Crystal  Symmetry  System  Functional  Remark  Result
NiCu2Al4  Cmmm  -  HSE06 hybrid DFT  -  wavenumber of the lowest-lying optical phonon at the Brillouin zone centre (negative if imaginary) 103.4 cm⁻¹
Mg2Pb2SbPAs2  P1  -  GGA-PBEsol  -  E_f 0.0 eV/atom
monoclinic Zn3Ni7  No. 12  ferromagnetic (010) planes stacked antiferromagnetically  HSE06 hybrid DFT  -  net spin moment 0.0 Bohr magnetons per atom
monoclinic Ni6PtCoSi8  No. 6  ε_biax = -3% in the (001) plane  r2SCAN+rVV10  -  average DOS within approximately ±0.4 eV of the Fermi level 0.256 states/eV per atom
InAl3N2As2  Cmm2  -  DFT-LDA  doubtful: it includes the strain energy of another functional's geometry  E_f -0.5 eV/atom
rhombohedral CdPb3Se2Te2  No. 166  (11-20) biaxial strain, ε_∥ = +1.5%, ε_⊥ = 0  B3PW91  -  calculated energy gap 1.4 eV
trigonal Ba6SbP5  No. 157  -  GGA-PBEsol  -  mean atomic volume 34 Å3/atom
monoclinic Sn2VSe6  No. 12  +2% [010] uniaxial strain  HSE06+D3(BJ)  -  calculated energy gap 0.0 eV
hexagonal Al3Rh  No. 194  -  rSCAN  -  calculated energy gap 0.0 eV
tetragonal Ru4TaNb3  No. 123  -  r2SCAN meta-GGA  -  mean atomic volume 16 Å3/atom
Fe3Pd5  P4/mmm  -0.8% uniaxial strain along [100]  GGA-PBEsol  -  net spin moment 1.3 Bohr magnetons per atom
MoWO6  -  2D slab  GW (G0W0@PBE)  -  calculated direct gap E_g,dir 4.560 eV
cubic InIr7  No. 225  -  rMS-RPBEl  -  calculated energy gap 0.0 eV
InGa3PNBi2  Pmm2  -  PET-OMAD-S (machine-learned potential)  -  mean atomic volume 23 Å3/atom
Pb5S2I6  C2/m  -  DFT-LDA  doubtful: it includes the strain energy of another functional's geometry  E_f -0.8 eV/atom
monoclinic SnHgCu2SSe3  No. 8  -  r2SCAN meta-GGA  -  d_min(Sn–first shell) 2.469 Å; longest center-to-vertex distance in the Sn coordination polyhedron 2.583 Å
tetragonal Cr2LaSiGeC  No. 99  -  HSE06 hybrid DFT  -  mean atomic volume 15 Å3/atom
trigonal V2CrBaO8  No. 164  -  GGA-PBEsol  -  net spin moment 0.2 Bohr magnetons per atom
CuSnSb2  I-42d  +1.5% biaxial strain in the (001) plane, other dimensions held  GGA-PBEsol  -  average DOS within approximately ±0.2 eV of the Fermi level 0.522 states/eV per atom; E_strained − E_unstrained 4.237 meV/atom; average in-plane stress (tensile positive) 1.573 GPa
Ba2Zn2GeSn  P-6m2  +1.5% uniaxial strain along [0001]  r2SCAN meta-GGA  -  unit cell dimension a 4.548 Å; lattice parameter c 10.05 Å; density ρ 5.502 g cm⁻³; mean NN distance 2.939 Å; d_min(Zn–first shell) 2.626 Å; longest center-to-vertex distance in the Zn coordination polyhedron 2.626 Å
Cu4AgAl5  P4/mmm  -  AM05  -  average DOS within approximately ±0.2 eV of the Fermi level 0.320 states/eV per atom
orthorhombic Al2In3B3P8  No. 16  ε_biax = +1% in the (010) plane  M08-HX  -  calculated direct gap E_g,dir 3.253 eV
C20H10N2  P-1  at 1.5 GPa  DD-RSH-CAM  -  calculated energy gap 1.9 eV
tetragonal manganese aluminum  No. 123  -2.25% [001] uniaxial strain  MS-PBEl  -  net spin moment 1.2 Bohr magnetons per atom
orthorhombic RuCr3Mo2Mn2  No. 47  at a pressure of 6 GPa  GGA-PBEsol  doubtful  longest center-to-vertex distance in the Mn coordination polyhedron 2.945 Å; relative volume change -2.765 %
tetragonal NbTiHfGe  No. 99  -  r2SCAN meta-GGA  -  mean atomic volume 18 Å3/atom
PbHg2Te3  P-3m1  -  GGA-PBEsol  -  wavenumber of the lowest-lying optical phonon at the Brillouin zone centre (negative if imaginary) 22.58 cm⁻¹
C6H7FO3  P1  at 2 GPa  HSE06+D3  -  calculated energy gap 6.8 eV
RbPbBr3  R-3c  -  HSE06 hybrid DFT  -  calculated direct gap E_g,dir 2.848 eV; hole effective mass m_h* harmonically averaged over directions 0.268 m_0
orthorhombic Hg2BeTe3  No. 36  -  GGA-PBEsol  doubtful: two programs disagree under PBEsol  extinction coefficient at 589 nm 1.451
BaAu  Pnma  -  N12-SX  -  average DOS within approximately ±0.2 eV of the Fermi level 0.433 states/eV per atom
monoclinic Co2Fe13  No. 12  -  HSE06 hybrid DFT  doubtful: it includes the strain energy of another functional's geometry  E_f -0.1 eV/atom